Simulation summary

Calculations on SiHCl3 adsorbed on bare Si0.5Ge0.5(100), with buckled dimers (p(2×2)) (coverage 0.82 per nm², intact) with ωB97M-V//r2SCAN+rVV10 (remark: the same calculation in r2SCAN+rVV10 missed its lab check; one random arrangement of the alloy; at best metastable, as a reacted form is lower in r2SCAN+rVV10) yield an adsorbate binding energy E_b (more negative = stronger binding) of -0.61 eV.
With PBEsol on HSE06 geometries, we obtain for N on O's site next to N on O's site in wurtzite ZnO (P63mc) (charge -1, spin 1/2, about Cs symmetry, nucleus: Zn with 1 N at 1.96 Å and 3 O at 1.98 to 2.00 Å, 1.96 Å from the atom with the most spin) a quadrupole coupling constant of ⁶⁷Zn of -8.70 MHz and a spin density integrated over the atom's Voronoi cell of 0.039 electrons.
Calculations on the gas-phase ion-pair formation e⁻ + IrCp(C2H4) → Ir(C2H4)⁺ + Cp⁻ + e⁻ with r2SCAN-D4//ωB97X-D3(BJ) (remark: not checked against measurements) yield a thermodynamic threshold energy at 0 K of 9.69 eV.
Calculations on a Zn atom (neighbours O at 1.97, 2.02, 2.04 and 2.06 Å; nearest metal Zn at 2.80 Å; 4.6 Å from the defect) at an O vacancy (charge +1; the missing O was bonded to 1 Ga and 3 Zn; nearest metals Ga at 1.8 Å, Zn at 2.1 Å, Zn at 2.9 Å, Zn at 3.1 Å and Ga at 3.3 Å) in InGaZnO4 (amorphous, quench rate = 3 K/ps) with LAK on r2SCAN geometries (remark: a learned potential made the glass; it may ionize in a larger cell; this form is never the stable one in HSE06) yield an atomic s spin population ρ_s in the PAW sphere of 0.003 electrons, a l = 1 projected spin population in the atom's PAW augmentation sphere of 0.002 electrons and a d-projected spin population within the atomic PAW sphere of 0.002 electrons.
Calculations on Sc on Hf's site in monoclinic HfO2 (P21/c) (charge -1, no free-carrier scattering, 1e20 defects/cm³, averaged over directions) with HSE06 (partly with r2SCAN force constants) + T-matrix and Boltzmann transport (remark: the same calculation in r2SCAN missed its lab check on dopants that give free carriers; the defect's scattering is probably a little low; the host's anharmonic force constants fit less well than usual) yield a lattice thermal conductivity at 300 K with defect scattering from force-constant changes only of 12.6 W/m-K.
Calculations on the reaction GeH3Cl(g) → GeH3* + Cl* (dissociative adsorption) at the two atoms of one dimer (bare Si and bare Si) on (001)-oriented Si with an otherwise Cl-saturated 2×1 surface reconstruction (2.36 nm² cell) with RPBE//r2SCAN+rVV10 (remark: not checked against measurements) yield an adsorption energy E_ads of the reactant (negative = exothermic) of -0.17 eV and an E(product) − E(separated reactants) of -1.83 eV.
Calculations on the gas-phase dissociative ionization e⁻ + ZnMeCl → ZnMe⁺ + Cl + 2 e⁻ with PBE0-D3(BJ)//ωB97X-D3(BJ) (remark: not checked against measurements) yield a thermodynamic threshold energy at 0 K of 11.92 eV.
Calculations on the reaction [C4H9O3P]H* + Mo(NtBu)2(NMe2)2 → [C4H9O3P]Mo(NtBu)2(NMe2)* + HNMe2 (Mo(NtBu)2(NMe2)2 = bis(tert-butylimido)bis(dimethylamido)molybdenum) at a full inhibitor layer of butylphosphonic acid (bound by BuPO3H2 + OH* → PC4H10O3* + H2O; 5.4 per nm²) on a-Al2O3 with an OH site density of 7.2 sites/nm² (1.11 nm² cell, gas at 10 Pa) with transition-state theory on optB88-vdW//r2SCAN+rVV10 (remark: not checked against measurements; one patch of a glass that a learned potential made; the reference layer relaxed to a lower form; the slab has a lower form; with estimated vibrations) yield a log10 of the fraction of impinging molecules that react at 250 °C of -7.7.
With PBEsol + Landauer transport, we obtain for the Σ5 (11 7 0)/(13 1 0)[001] asymmetric tilt grain boundary in bcc Mo (remark: the same calculation in r2SCAN missed its lab check) a RA product of 0.843 fΩ m², an average reflection probability R for electrons incident from the (11 7 0) grain of 50.6 %, an average reflection probability R for electrons incident from the (13 1 0) grain of 52.2 % and a G/A (Landauer) of 0.6095 ×10¹⁵ S/m².
With ωB97M-V/C-PCM//B3LYP-D4, we obtain for the aqueous cleavage of the Si-H bond of Si(OSiH3)(SiH3)2-H (a cluster model of silicon's native oxide) by water (3 further explicit waters, in pure water, associative path) (remark: this method missed its lab check) a maximum Gibbs energy rise from the reactants or any minimum to a later transition state at 25 °C of 102.6 kJ mol⁻¹ and a common logarithm of the transition-state theory (TST) rate per bond per second in pure water at 25 °C of -5.2.
Calculations on the reaction C3H9Si* + H2 → C3H10Si + H* at a full inhibitor layer of (dimethylamino)trimethylsilane (bound by SiMe3(NMe2) + H* → SiC3H9* + C2H7N; 2.7 per nm²) on amorphous WO3 with 4.1 OH/nm² (model of the native oxide on W) (1.46 nm² cell, gas at 10 Pa) with transition-state theory on r2SCAN+rVV10 (remark: this method missed its lab check on layers' densities and losses; a higher saddle may lie on the way; one patch of a glass that a learned potential made) yield an Arrhenius parameter E_a for the rate constant from the adsorbed state at 250 °C of 2.32 eV, a log10(A / s⁻¹) for the reaction from the adsorbed state at 250 °C of 11.0, a log10 of the surface reaction rate constant relative to the adsorbed state, k in s⁻¹, T = 250 °C of -11.3, a log10 k_r (reverse reaction, k_r in s⁻¹) at 250 °C of 2.2 and a log10 of the fraction of impinging molecules that react at 250 °C of -24.4.
Calculations on the etch step HF(g) → F (on 1 Si) + H (on 1 N) (HF splitting its H-F bond, starting over Si and N) on clean β-Si3N4(0001) surface (1.50 nm² cell) with HSE06-D3(BJ)//r2SCAN+rVV10 (remark: not checked against measurements; the surface is metastable, as it has a lower form) yield an energy of the product relative to the separated reactants of -3.67 eV and a reaction energy of the same dissociation from separated reactants to the lowest-energy product found (bonding may differ from the equation) of -4.16 eV.
With HSE06 ΔSCF on r2SCAN+rVV10 geometries, we obtain for a C atom (bonded to 3 H and Si; C-Si 1.87 Å; one of 5 alike) of intact adsorbed SiMe3(NHSiMe3) on dried amorphous SiO2 surface with strained, exposed Si and a free OH density of 1.4 nm⁻² (coverage 0.69 per nm²) (remark: its lab check passed, but had no case like this; one small patch, and a learned potential made the glass; the surface is metastable, as it has a lower form) a C 1s BE (vs. E_vac of the adsorbate-free surface, one-point calibration to experiment) of 290.62 eV.
Calculations on the reaction MoCp2H2 → MoH2(C5H5)* + C5H5* (MoCp2H2 = bis(cyclopentadienyl)dihydridomolybdenum) on clean (111) surface of copper (0.88 nm² cell) with optB88-vdW//r2SCAN+rVV10 (remark: r2SCAN+rVV10 missed its lab check on barriers; a higher saddle may lie on the way; the saddle covers only part of the step) yield an E_TS − E_IS, with the adsorbed state as initial state (IS) of 1.19 eV and a saddle-point energy relative to the isolated reactants of -0.03 eV.
Calculations on Ca-doped monoclinic Hf0.5Zr0.5O2 (P21/c) with Ca on 3.12% of cation sites and charge-compensating vacancies on 1.56% of O sites (clamped to the polar phase's (111) plane at -1% biaxial strain, in its own lowest orientation, one quasi-random Zr16Hf15CaO63 cell) with r2SCAN+rVV10 (remark: not checked against measurements; the monoclinic phase is strongly distorted) yield a minimum pseudocubic lattice parameter of 5.064 Å, an intermediate pseudocubic lattice parameter of 5.163 Å and a longest pseudocubic lattice parameter of 5.366 Å.
Calculations on a free-standing [111] NW (diameter 1.33 nm) of RhAl (Pm-3m, #221) (54 atoms per repeat, as Al27Rh27) with r2SCAN yield a density of states at the Fermi level of 0.490 states/(eV atom).
Calculations on molecular H2 trapped interstitially in an amorphous In/Ga/Zn oxide, In:Ga:Zn = 4:2:3 (mean over sites beside voids, Fermi level at the conduction band minimum, against H2 gas) with r2SCAN (remark: a learned potential made the glass; not checked against measurements) yield a defect formation energy ΔE_f (charge state 0, H2 not dissociated) of 0.17 eV.
Calculations on substitutional S in diamond-cubic Ge (net spin 1 μB at charge +1 and 0 μB at charge 0) with HSE06 (remark: it has rearranged away from the named sites; such values missed their lab check) yield a Franck–Condon relaxation energy in charge state 0 after a vertical transition from charge state +1 of 0.14 eV.
Calculations on Na on Al's site in wurtzite AlN (P63mc) with DD-RSH-CAM (remark: this charge state isn't settled) yield a shortest Na–N bond length, q = +1 of 2.20 Å, a Na dopant offset from the lattice site at q = +1 of 0.13 Å, a shortest Na–N bond length, q = -1 of 2.16 Å, a Na dopant offset from the lattice site at q = -1 of 0.03 Å, a shortest Na–N bond length, q = -2 of 2.17 Å and a Na dopant offset from the lattice site at q = -2 of 0.00 Å.
With r2SCAN, we obtain for an In atom (bonded to 6 O; 3.76 Å from the defect) at an O vacancy holding one H (charge +1; as H on metal; the missing O was bonded to 3 Ga; nearest metals Ga at 1.9 Å, Ga at 2.3 Å, Ga at 2.3 Å, Zn at 2.5 Å and Ga at 3.4 Å) in amorphous In-Ga-Zn-O (In:Ga:Zn = 1:2:1) (remark: not checked against measurements; a learned potential made the glass; without the cell's charged background, about 0.2 eV higher per unit of positive charge; with the core hole its sign may differ) an initial-state contribution to the In 1s binding energy shift from the average over In atoms in the defect-free film of 0.12 eV and an initial-state chemical shift of the In 1s XPS binding energy from the same atom's defect-free value of 0.00 eV.
Calculations on gallium-doped Hf0.5Zr0.5O2 in the polar Pca2_1 phase, Ga on 6.25% of cation sites with compensating V_O on 1.56% of O sites ((001) film at -2% biaxial strain, one quasi-random Hf15Zr15Ga2O63 cell, lowest unconstrained path found for polarization reversal in 32 formula units) with PBEsol (remark: not checked against measurements; the path passes a structure below both polar states) yield a barrier height for polarization switching of 30.1 meV per formula unit.
With CCSD(T)//ωB97X-D3(BJ), we obtain for the gas-phase ion-pair formation e⁻ + GeH3(tBu) → GeH3⁻ + tBu⁺ + e⁻ (remark: not checked against measurements) a thermodynamic threshold energy at 0 K of 8.23 eV.
Calculations on W at an interstitial site in 2H-MoS2 (P6_3/mmc, #194) (in the growth that favours it most, with chemical potentials relative to the elements of 0 eV for W) with r2SCAN+rVV10 with HSE06 band edges (remark: a lower state may be missing; the defect may not keep this charge in a larger cell; not checked against measurements) yield a ΔE_f(q = -3) with the Fermi energy at the VBM of 9.34 eV and a ΔE_f(q = -4) with the Fermi energy at the VBM of 11.17 eV.
With HSE06, we obtain for an O vacancy (charge +1; the missing O was bonded to 3 Ga; nearest metals Ga at 1.8 Å, Ga at 2.2 Å, Ga at 2.4 Å, Ga at 3.4 Å and Ga at 3.5 Å) in amorphous InGaO_x (In/Ga = 1/5) (remark: not checked against measurements; a learned potential made the glass) an energy above the average of the two neighbouring charge states (positive values indicate a form that is never stable) of 1.55 eV.